Simulation summary

At the rev-vdW-DF2 level, subsurface H interstitial in Mo(110) (least strongly bound atom of the H adlayer (14.3 nm⁻², 8 per cell), lowest-energy site at a depth of 2.15 to 4.3 Å, other adatoms remaining on the surface) shows a maximum displacement d_max of any host atom in response to all H in the supercell of 0.13 Å and a H-induced host strain energy (supercell total for all H atoms) of 0.35 eV.

According to r2SCAN+rVV10, the reaction O-SiH3* + H2O2 → O-SiH2(OH)* + H2O (oxidant's insertion; following O-H* + SiH3(NiPr2) → O-SiH3* + HNiPr2; the grafted Si is bonded to one O of the surface) on α-cristobalite SiO2(101) with 4.9 single silanols per nm² (1.63 nm² cell) has a zero-point correction to the activation barrier (from an intermediate) of -0.05 eV, a ZPE correction to the apparent activation barrier, measured from the separated reactants of 0.00 eV, a zero-point correction to E_ads before reaction of 0.07 eV and a ZPE(separated products) − ZPE(separated reactants) of 0.06 eV.

At the r2SCAN+rVV10 level, wz-ZnO with a cation-site Mg concentration of 50% (Zn24Mg24O48 SQS (one configuration), (0001) film strained biaxially by +3%, homogeneous +P to -P or reverse switching through the layered hexagonal structure) (remark: not checked against measurements) shows a ΔEsw (switching barrier) of 23.6 meV per formula unit and an energy of the polarization-reversed state with respect to the starting state, for a fixed dopant arrangement of 0.1 meV per formula unit.

According to r2SCAN-D4//ωB97X-D3(BJ), the gas-phase ion-pair formation e⁻ + IrMe(CO) → Ir(CO)⁺ + CH3⁻ + e⁻ (remark: not checked against measurements; includes a large, rough spin-orbit shift) has a thermochemical threshold at 0 K of 11.22 eV.

At the DFT (PBEsol) level, ZrO2 in the polar orthorhombic phase (space group Pca2_1, No. 29) with uncompensated V_O on 3.12% of O sites ((111) thin film biaxially strained by 0%, Zr32O62 simulation cell, single-domain state, x_1 along the long axis, x_3 along P measured from fluorite) (remark: not checked against measurements) shows a piezoelectric modulus e33 of -1.92 C m⁻², a piezoelectric modulus e31 of -1.35 C m⁻², a piezoelectric modulus e32 of -1.72 C m⁻², a piezoelectric modulus e15 of -0.23 C m⁻² and a piezoelectric modulus e24 of 0.76 C m⁻².

According to r2SCAN + SOC + Boltzmann transport with a constant mean free path, orthorhombic Ca3Tl5 (space group Cmcm) (geometry optimized at the r²SCAN level, axis convention b < a < c) (remark: the same calculation in r2SCAN missed its lab check; a component's sign depends on the scattering that is assumed) has an ordinary RH at 295 K (H ∥ a, low-field limit, negative if electron-like) of -0.497 ×10⁻¹⁰ m³/C, a normal Hall coefficient at 295 K (low field along b, negative for n-type conduction) of 8.29 ×10⁻¹⁰ m³/C, an ordinary weak-field Hall coefficient at 295 K with the field along the c axis (negative for electron-like carriers) of 2.89 ×10⁻¹⁰ m³/C and a 295 K ordinary Hall coeff. (low field, avg. over directions, − for electrons, + for holes) of 3.56 ×10⁻¹⁰ m³/C.

At the RPBE at r2SCAN's lattice level, a vacancy of O next to interstitial H in monoclinic HfO2 (space group P21/c) (charge -2, at a 4-fold site of O, C1 symmetry, local vibrational mode: the 3rd highest of 3) (remark: may lie within the host's longitudinal optical band) shows a harmonic wavenumber ν̃ of 827 cm-1.

At the r2SCAN with semicore states level, an O atom (bonded to 1 In, 1 Ga and 1 Zn at 1.83 to 2.19 Å) in In-Ga-Zn oxide (amorphous, 1:3:2 metal atomic ratio) (defect-free quenched configuration #5) (remark: such values missed their lab check; a learned potential made the glass) shows a ¹⁷O quadrupolar coupling constant C_Q of 5.88 MHz.

According to r2SCAN+rVV10, a short-circuited TaC(111)/GaN(0001)/TaC(111) capacitor with a wurtzite film and Ta-terminated electrodes (film with 8 cation planes, rocksalt TaC coherently strained to it, no domain walls) (remark: not checked against measurements) has a lower principal misfit strain in the electrode fitted to the film (+ tensile, − compressive) of 1.0 % and a higher principal misfit strain in the electrode fitted to the film (+ tensile, − compressive) of 1.0 %.

At the hybrid DFT (HSE06) level, P on Ge's site next to P on Si's site in zinc-blende SiGe (space group F-43m) (an ordered alloy, in its lowest form at each charge) (remark: not checked against measurements) shows a defect relaxation volume for q = 0 of -1.7 Å³, a rate of change of formation energy with (001) in-plane biaxial tensile strain at charge 0 of 12 meV/%, a lowest slope of formation energy vs. tensile strain among defect orientations, uniaxial stress along [110], charge 0 of -60 meV/% and a rate of change of the formation energy with uniaxial-stress tensile strain along [110], q = 0, highest value over orientations of 71 meV/%.

According to hybrid DFT (HSE06), a zinc divacancy (V(Zn)–V(Zn)) in cubic ZnS (minimum-energy configuration at every charge state) (remark: the pair may not be bound; not checked against measurements) has a minimum dE_f/dε over defect orientations for biaxial tensile strain in the (001) plane, q = -3, EF at the VBM of 39 meV/%, an upper bound over defect orientations of the formation energy change per unit tensile biaxial strain in the (001) plane, charge -3, Fermi level at VBM of 50 meV/%, a lowest slope of formation energy vs. tensile strain among defect orientations, uniaxial stress along [110], charge -3, Fermi level at the valence band maximum of 10 meV/% and a max ∂E_form/∂ε for [110] uniaxial stress, tension positive, maximum taken over orientations, charge state q = -3, εF = VBM of 41 meV/%.

At the harmonic transition-state theory on optB88-vdW//rev-vdW-DF2 level, Ti(HBr)(NH2)Br* dissociation into Ti(NH2)Br* and HBr* on the N/Ti-terminated TiN(100) surface (remark: the same calculation in rev-vdW-DF2 missed its lab check on barriers; freeing the products takes more than this barrier; a reactant or product has no intact minimum) shows a log10(k1/s⁻¹), forward step, T = 200 °C of 11.6, a log10(k1/s⁻¹), forward step, T = 300 °C of 11.8 and a log10(k1/s⁻¹), forward step, T = 400 °C of 12.0.

At the r2SCAN-D4//ωB97X-D3(BJ) level, the gas-phase ligand exchange GeCl4 + Al(N(CH3)2)3 → GeCl3N(CH3)2 + Al(N(CH3)2)2Cl (remark: not checked against measurements) shows a ΔrH(298 K) of -51.8 kJ/mol.

At the PBEsol on rescaled r2SCAN geometries level, an isolated 1.77 nm thick (001) slab of tetragonal NbAs (space group I41md) (12 atomic layers thick, inequivalent surfaces, Nb termination on top) (remark: this method missed its lab check on elements' work functions) shows a work function Φ averaged over both faces of 4.47 eV.

At the rev-vdW-DF2 level, the band of the C-H stretch of CH3 bonded to N (the higher in wavenumber of 2 such; 2 modes per cell) at the reacting site after the step Ge-H* + SiMe3(NMe2) → Ge-NMe2* + SiHMe3 on H/Ge(100)-(2×1) at 1 ML coverage (one H on each dimerized Ge) (simulation cell of 1.3 nm²) (remark: not checked against measurements; the product may have lower forms) shows an out-of-plane IR intensity per cell of 32 km/mol.

According to HSE06-D3(BJ)//r2SCAN+rVV10, the reaction O-[C6H11]* + HfCl4 → O-HfCl3* + [C6H11]Cl at a full inhibitor layer of 3-hexyne (bound by hexyne + H* → C6H11*; 2.8 per nm²), less one molecule per cell, on Cu2O(100) with bridging OH at an areal density of 5.6/nm², standing in for copper's native oxide (supercell area of 1.43 nm²) (remark: not checked against measurements; a surface atom is drawn up, over an unknown barrier; other bonds change too) has a reaction energy from the separated reactants to the separated products of 1.98 eV.

At the optB88-vdW//rev-vdW-DF2 level, the reaction NiCp2(g) + SiH3N(CH3)2(g) → NiSi(s) + 2 CpH(g) + CH3NCH2(g) + H2(g) (remark: this method missed its lab check, putting depositions too far uphill) shows an electronic reaction energy ΔEr of -0.48 eV, a reaction free energy at 200 °C with each gas at 1 bar of -1.83 eV, a reaction free energy at 300 °C with each gas at 1 bar of -2.09 eV and a reaction free energy at 400 °C with each gas at 1 bar of -2.34 eV.

At the ωB97M-V with measured sublimation enthalpies and rev-vdW-DF2's formation energy of the solid level, the gas-to-solid reaction forming one WSi2(s) from WO2Cl2(g) and 12 SiHCl3(g), with 8 SiCl4(g), 2 SiCl3OH(g) and 5 H2(g) as by-products (remark: this method missed its lab check) shows a ΔH_rxn(298 K) of -4.68 eV.

According to r2SCAN+rVV10, tetragonal (P42/nmc) Hf0.5Zr0.5O2:Fe with Fe at a cation-site fraction of 6.25% and compensating V_O at an O-site fraction of 1.56% (σ = 0, single SQS configuration, Hf15Zr15Fe2O63) has an ECN(O) of 3.3 and an average bond length of O of 2.127 Å.

At the r2SCAN + SOC + Boltzmann transport with a constant mean free path level, WPt2 (space group Immm) (r2SCAN structure, axes a < b < c) (remark: the same calculation in r2SCAN missed its lab check; so anisotropic that a polycrystal's value can lie far from the mean) shows an apparent carrier concentration from the magnitude of the mean Hall coefficient at 295 K of 4.04 ×10²² cm⁻³ and a Hall mobility per nm of mean free path at 295 K of 1.65 cm²/Vs.

According to r2SCAN-D4/SMD//B3LYP-D4, Si–N bond cleavage in the silicon nitride cluster model Si(NHSiH3)2F-NHSiH3 by HF with H3PO4 in aqueous solution (associative mechanism, 3 additional explicit waters, preformed etchant complex at 1 mol/L) (remark: this method missed its lab check; the change with temperature is unreliable; ωB97M-V's Si-N barriers are far below those from measured etch rates) has a log10 k (Eyring, per bond, k in s⁻¹, 80 °C, 1 M preassociated etchant) of 2.3 and a log10 k (Eyring, per bond, k in s⁻¹, 160 °C, 1 M preassociated etchant) of 4.5.

At the LAK + Boltzmann transport with a constant relaxation time level, delta-AuSn (space group P63/mmc) (r2SCAN structure) (remark: the same calculation in r2SCAN missed its lab check on Hall coefficients for a constant mean free path) shows an ordinary RH at 295 K (H ∥ a, low-field limit, negative if electron-like) of -1.29 ×10⁻¹⁰ m³/C, an ordinary weak-field Hall coefficient at 295 K with the field along the c axis (negative for electron-like carriers) of -1.94 ×10⁻¹⁰ m³/C and a 295 K ordinary Hall coeff. (low field, avg. over directions, − for electrons, + for holes) of -1.51 ×10⁻¹⁰ m³/C.

According to r2SCAN+rVV10, a lone Ru adatom on an Ge-doped Ru(0001) surface (1/4 of top-layer sites substituted) (remark: not checked against measurements; the slab's magnetism may be an artefact; the added element's arrangement is assumed) has a hopping diffusion barrier E_hop along the lowest-barrier direction of 0.456 eV and a barrier for replacement of a surface-layer atom by the adatom (exchange process) of 0.826 eV.

According to ωB97M-V//ωB97X-D3(BJ), gaseous HfF(NMe2) (name: (dimethylamido)fluorohafnium) has a cation relaxation energy (E_relaxed − E_neutral geometry) of -0.23 eV and an anion relaxation energy (E_relaxed − E_neutral geometry) of -0.12 eV.